The (10-10) surface of Ti2ZnAl3 (P63/mmc) (13.3 Å film) was studied in HSE06 (remark: doubtful: it includes the strain energy of another functional's geometry), where its specific surface energy equals 1.8 J m⁻².

Within MS0, the (11-20) surface of RbNbCl6 (R-3) (9.4 Å film) (remark: doubtful: it includes the strain energy of another functional's geometry) is found to have a specific surface energy of 0.0 J m⁻².